Calculated properties

V_O+2H complex in a-GaZnO (Ga:Zn = 1:5) by DD-PBE0 (remark: a learned potential made the glass; not checked against measurements) -> spread (1σ) over sites in the smallest single-hop diffusion barrier of H among the cations, charge state 0 0.42 eV, site-to-site variation (1σ) in the lowest single-hop activation barrier for 2 metal–H → metal–H + hydroxyl with net charge 0 0.43 eV, standard deviation across sites of the lowest single-step barrier for H2 formation from two metal-bound H atoms in charge state 0 0.47 eV
interstitial H in amorphous In-Ga-Zn oxide (In:Ga:Zn = 2:3:1) by HSE06 (relaxed in HSE06) (remark: a learned potential made the glass; not checked against measurements) -> site-to-site spread (SD) of the lowest single-hop O–O proton transfer barrier, q = +1 0.28 eV
H interstitial in amorphous In-Zn-O (In:Zn = 1:5) by HISS (remark: a learned potential made the glass; not checked against measurements; only 9 of 24 sites gave a value; a larger cell would probably lower r2SCAN's barrier at most sites) -> std. dev. over sites of the lowest single-hop barrier, H from metal to hydroxyl, charge -1 0.22 eV
V_O+2H complex in a-InGaO (In:Ga = 3:1) by DFT-HSE06 (remark: a learned potential made the glass; not checked against measurements; only 4 of 8 sites gave a value; a larger cell would probably lower r2SCAN's barrier at most sites) -> standard deviation across sites of the lowest single-step barrier for H2 formation from two metal-bound H atoms in charge state 0 0.11 eV
H interstitial in amorphous InGaZnO4 (cooling rate 3 K/ps) by DD-PBE0 (remark: a learned potential made the glass; not checked against measurements; only 11 of 32 sites gave a value; in r2SCAN it would probably ionise first at some sites; a larger cell would probably lower r2SCAN's barrier at most sites) -> std. dev. over sites of the lowest single-hop barrier, H from metal to hydroxyl, charge -1 0.48 eV